Simulation summary

r2SCAN+rVV10 gives SnS2 (Fd-3m) a net spin moment of 0.00 μB/atom.
r2SCAN+U gives Cu2TaNbO6 (C2) a net spin moment of 0.00 μB/atom.
r2SCAN+rVV10 gives hexagonal SnSb₂ (P6/mmm, #191) a net spin moment of 0.00 μB/atom.
DFT-r2SCAN predicts that hexagonal LuGa₃ (P6₃/mmc, #194) has a net spin moment of 0.00 μB/atom.
DFT-r2SCAN gives orthorhombic Ca₇Si₃O (Cmcm, #63) (remark: the magnetic order is undecided) a net spin moment of 0.00 μB/atom.
DFT-r2SCAN gives orthorhombic Y₃CoO (Pnma, #62) a net spin moment of 0.00 μB/atom.
r2SCAN+D4 gives tetragonal HgO (mercuric oxide) (P4₁, #76) a net spin moment of 0.00 μB/atom.
DFT-r2SCAN predicts that orthorhombic K₂LaMoO₅ (Pnma, #62) has a net spin moment of 0.00 μB/atom.
DFT-r2SCAN gives ThMgAsN (R-3m) a net spin moment of 0.00 μB/atom.
r2SCAN+U gives monoclinic LiNiO₂ (lithium nickel oxide) (P2₁/c, #14) a net spin moment of 0.25 μB/atom.
DFT-r2SCAN gives ScPd5As (P4/mmm) a net spin moment of 0.00 μB/atom.
r2SCAN+rVV10 predicts that bcc bismuth has a net spin moment of 0.00 μB/atom.
r2SCAN+rVV10 predicts that tetragonal InSn₂Sb (I4̄2d, #122) has a net spin moment of 0.00 μB/atom.
r2SCAN+rVV10 predicts that orthorhombic BeXeF₂ (C222₁, #20) has a net spin moment of 0.00 μB/atom.
DFT-r2SCAN gives orthorhombic NdAsSe (Pnma, #62) (remark: 4f moments left out) a net spin moment of 0.00 μB/atom.
r2SCAN0 predicts that ScTaO4 (C2/m) has a net spin moment of 0.00 μB/atom.
DFT-r2SCAN predicts that orthorhombic Cs₄SrO₃ (Pbca, #61) has a net spin moment of 0.00 μB/atom.
DFT-r2SCAN predicts that SiO2 (Ia-3d) has a net spin moment of 0.00 μB/atom.
r2SCAN+rVV10 predicts that tetragonal bismuth oxyiodide (P4/nmm, #129) has a net spin moment of 0.00 μB/atom.
DFT-r2SCAN gives Ba9Zr8SnO27 (P-31m) a net spin moment of 0.00 μB/atom.
DFT-r2SCAN gives tetragonal Be₂SeS (P4̄2c, #112) a net spin moment of 0.00 μB/atom.
r2SCAN+rVV10 gives orthorhombic Cs₄CdPdTe₄ (Ibam, #72) a net spin moment of 0.00 μB/atom.
DFT-r2SCAN gives trigonal SnP (tin monophosphide) (P3̄m1, #164) a net spin moment of 0.00 μB/atom.
HSE06+D3 predicts that trigonal SeS₂ (selenium disulfide) (P3̄m1, #164) has a net spin moment of 0.00 μB/atom.
r2SCANh gives monoclinic GaVO₄ (gallium vanadate) (P2/c, #13) a net spin moment of 0.00 μB/atom.
DFT-HSE06 gives hexagonal BeTa₂O₄ (P6₃/mmc, #194) a net spin moment of 0.00 μB/atom.
DFT-r2SCAN gives monoclinic TiTa₅C₆ (C2/m, #12) a net spin moment of 0.00 μB/atom.
r2SCAN+rVV10 gives triclinic Cu₂In₂SnS₅ (P1, #1) a net spin moment of 0.00 μB/atom.
DFT-HSE06 gives trigonal B₂OS₂ (P3̄m1, #164) a net spin moment of 0.00 μB/atom.
DFT-r2SCAN predicts that tetragonal Pa₂SnN₂ (I4/mmm, #139) has a net spin moment of 0.00 μB/atom.
DFT-r2SCAN predicts that rhombohedral BaPdF₆ (barium hexafluoropalladate) (R3̄m, #166) has a net spin moment of 0.00 μB/atom.
r2SCAN+rVV10 predicts that rhombohedral Ba₅PrCoHf₅O₁₈ (R3, #146) (remark: 4f moments left out) has a net spin moment of 0.00 μB/atom.